Simulation summary

1. monoclinic magnesium cobalt nickel nitride (MgCoNi₂N) in P2/m, substitutional C on the N site (C_N), 1 in 6: PET-OMat-S (machine-learned potential) substitution energy 0.26 eV
2. SrAu4Sb in F-43m, neutral Sb-on-Au antisite, 24-atom cell: OFR2 near-Fermi-level density of states (DOS, window half-width ≈ 0.4 eV) 0.281 states/eV per atom
3. tetragonal TiRu₂NiAlSi in I4mm: DFT-LDA (remark: doubtful: it includes the strain energy of another functional's geometry) enthalpy of mixing ΔH_mix from the P4mm end members TiRu₂NiAl₂ and TiRu₂NiSi₂ -33.61 meV/atom
4. orthorhombic Cu₂SnS₃ (dicopper tin trisulfide) in Cmc2₁, (100) surface plane, 5.7 Å film: r2SCAN meta-GGA surface energy 0.30 J m⁻²
5. tetragonal TaWGeSi₃ in P4mm, substitutional Nb on the W site (Nb_W), 1 in 4: HSE06 hybrid DFT substitution energy -0.74 eV
6. Sc4ZrCu in P4/mmm: HSE06 hybrid DFT near-Fermi-level density of states (DOS, window half-width ≈ 0.4 eV) 0.843 states/eV per atom
7. monoclinic NiGeP₃ in Cc, neutral interstitial B (Bᵢ), 30-atom cell: DFT-LDA near-Fermi-level density of states (DOS, window half-width ≈ 0.4 eV) 0.313 states/eV per atom
8. HfZrCS in R3m: HISS+SOC near-Fermi-level density of states (DOS, window half-width ≈ 0.4 eV) 0.122 states/eV per atom
9. rhombohedral magnesium titanium oxide (MgTi₃O₆) in R3̄, (112̄0) surface plane, 5.2 Å film: r2SCAN meta-GGA CBM depth below vacuum 3.76 eV
10. orthorhombic scandium cobalt arsenide (Sc₅Co₂As) in Fmmm, substitutional Pb on the As site (Pb_As), 1 in 4: HSE06 hybrid DFT near-Fermi-level density of states (DOS, window half-width ≈ 0.4 eV) 0.611 states/eV per atom
11. trigonal cobalt bismuth oxide (Co₂BiO₆) in P3̄1m, (112̄0) surface plane, 4.9 Å film: DFT-LDA E_vac − EF 6.37 eV
12. BaZnO2 in Cmcm: r2SCAN meta-GGA E_f -2.26 eV/atom
13. tetragonal cadmium zinc oxide (CdZn₃O₄) in I4̄2m, (100) surface plane, 7.0 Å film: r2SCAN meta-GGA surface energy 2.05 J m⁻²
14. tetragonal Th₂Pd₂In intermetallic in P4/mbm, (100) surface plane, 7.8 Å film: BEEF-vdW near-Fermi-level density of states (DOS, window half-width ≈ 0.2 eV) 0.857 states/eV per atom
15. trigonal scandium zirconium nitride (ScZr₂N₃) in P3̄m1, (101̄0) surface plane, 11.1 Å film: DFT (PBEsol) surface energy 3.32 J m⁻²
16. trigonal hafnium tungsten nitride (HfWN) in P3m1, (112̄0) surface plane, 6.2 Å film: DFT (PBEsol) surface energy 2.67 J m⁻²
17. orthorhombic niobium boride (Nb₂B₃) in Cmcm: HSE12s theoretical E_gap 0.00 eV
18. tetragonal MoFe₄ intermetallic in I4/m, neutral Mo vacancy (V_Mo), 25-atom cell: DFT (PBEsol) (remark: doubtful) near-Fermi-level density of states (DOS, window half-width ≈ 0.4 eV) 0.884 states/eV per atom, near-EF spin polarization 1.01 %, net spin magnetization integrated over the cell 41.57 Bohr magnetons, max. atomic spin moment ms 2.354 Bohr magnetons
19. triclinic Cu₄CoSnSiS₇ in P1: r2SCAN meta-GGA (remark: not the ground state) mass density 4.382 g cm⁻³, ⟨dNN⟩ 2.241 Å, length of lattice vector a 5.312 Å, unit cell dimension b 6.466 Å, unit cell dimension c 8.359 Å, average nearest-neighbor distance around Si (CN = 4) 2.163 Å
20. orthorhombic MgCd₂SeTe₂ in Imm2, substitutional Al on the Cd site (Al_Cd) (next to 2 Se and 2 Te), 1 in 10: DFT (PBEsol) theoretical maximum gap around the Fermi energy 0.896 eV, theoretical occupied-unoccupied gap 0.000 eV
21. rhombohedral chromium tantalum niobium carbide (Cr₂TaNbC₄) in R3̄m: r2SCAN meta-GGA mean atomic volume 10.2 Å^3/atom
22. rhombohedral Fe₂Co₃Ni₂ intermetallic in R3m, (112̄0) surface plane, 3.7 Å film: EAM (force field) surface energy 2.09 J m⁻²
23. Mo4Al3 in I4/mmm, Pb substituting for Al (next to 8 Al and 6 Mo), 1 in 15: rev-vdW-DF2 (remark: doubtful: it includes the strain energy of another functional's geometry) substitution energy 2.05 eV
24. monoclinic Mg₃SSe₂ in Cc, (010) surface plane, 18.6 Å film: N12-SX theoretical minimum direct energy gap 4.087 eV
25. rhombohedral Ca₂RhPt₃ intermetallic in R3̄m, neutral interstitial C (Cᵢ), 24-atom cell: HSE12s near-Fermi-level density of states (DOS, window half-width ≈ 0.4 eV) 0.441 states/eV per atom
26. orthorhombic LaCu₁₀In intermetallic in Pmmm, neutral Cu vacancy (V_Cu) (site 4 of 5), 24-atom cell: r2SCAN meta-GGA near-Fermi-level density of states (DOS, window half-width ≈ 0.4 eV) 0.397 states/eV per atom
27. trigonal Mn₂CoFe₃ intermetallic in P3̄m1: rSCAN near-Fermi-level density of states (DOS, window half-width ≈ 0.4 eV) 0.689 states/eV per atom, near-EF spin polarization -50.29 %, max. atomic spin moment ms 3.182 Bohr magnetons
28. rhombohedral RuCoNi₂ intermetallic in R3̄m: HSE06 hybrid DFT near-Fermi-level density of states (DOS, window half-width ≈ 0.2 eV) 0.603 states/eV per atom, near-EF spin polarization -59.23 %, max. atomic spin moment ms 2.110 Bohr magnetons
29. orthorhombic neptunium gold germanide (NpAu₂Ge₂) in Fmmm: PBEsol+SOC (remark: not the ground state) total magnetic moment per atom 0.73 Bohr magnetons per atom
30. hexagonal MoSTe in P6̄m2, substitutional P on the S site (P_S), 1 in 8: rev-vdW-DF2 (remark: doubtful) net spin magnetization integrated over the cell 0.246 Bohr magnetons, max. atomic spin moment ms 0.027 Bohr magnetons
31. hexagonal ruthenium boride (Ru₂B₃) in P6₃/mmc, substitutional In on the Ru site (In_Ru), 1 in 16: HSE06 hybrid DFT near-Fermi-level density of states (DOS, window half-width ≈ 0.4 eV) 0.138 states/eV per atom
32. triclinic Hg₂Zn₅S₆Se in P1, neutral Hg vacancy (V_Hg) (next to 2 S and 2 Se), 28-atom cell: r2SCAN meta-GGA average outward displacement of the defect's nearest neighbors -0.405 Å, greatest distance moved by any host atom 0.860 Å